crystal & space group & theory & conduction-band effective mass [mₑ] \\
\hline
Sr2MgSbAs & Cmc21, No. 36 & r²SCAN+rVV10 & 0.36 \\
K3H2Br & P-3m1 & r²SCAN+rVV10 & 0.55 \\
KCaCd2F8 & Pmmm & r²SCAN & 2.70 \\
La2Cl5 & P21/m, No. 11 & r²SCAN+rVV10 & 6.50 \\
Pa2Am4O11 & C2, No. 5 & r²SCAN & 6.80 \\
C7H5BrO2 & P21/c, No. 14 & r²SCAN+rVV10 & 8.70 \\
K2BiMoO4(PO4) & Ibca & r²SCAN & 3.70 \\
RbTl2YCl6 & R3, No. 146 & r²SCAN+rVV10 & 1.10 \\
Cs7Cd3Br13 & I4/mcm & r²SCAN+rVV10 & 0.47 \\
Li2Sr3Si2 & Pbcm, No. 57 & r²SCAN & 0.61 \\
LaMnSe3 & P21/c, No. 14 & r²SCAN+rVV10 & 0.56 \\
UHCl2 & P63/mmc, No. 194 & r²SCAN+rVV10 & 3.00 \\
Cs4AuHF2 & P2/m & r²SCAN+rVV10 & 0.69 \\
TlAg(BF4)2 & R-3, No. 148 & r²SCAN & 0.79 \\
leonardsenite (MgAlF5·2H2O) & - & r²SCAN & 0.56 \\
Rb2KPdO2 & Pnnm, No. 58 & r²SCAN+rVV10 & 34.00 \\
CaErAgTe3 & P21/m & r²SCAN+rVV10 & 0.36 \\
C10H4Fe2O7S & P-1, No. 2 & r²SCAN+rVV10 & 27.00 \\
Li5Ni3Ti2O10 & P-1, No. 2 & r²SCAN+U & 3.00 \\
C3H7CdCl2NO2 & Pna21, No. 33 & r²SCAN+rVV10 & 0.87 \\
Ba2NiF6 & Cmce, No. 64 & r²SCAN+U & 7.50 \\
Tl2PbCr2O8 & R-3m, No. 166 & r²SCAN & 1.80 \\
Tl2SeBr4Cl2 & I4/mmm, No. 139 & r²SCAN+rVV10 & 0.41 \\
Li3CrO4 & Pc, No. 7 & r²SCAN+U & 9.20 \\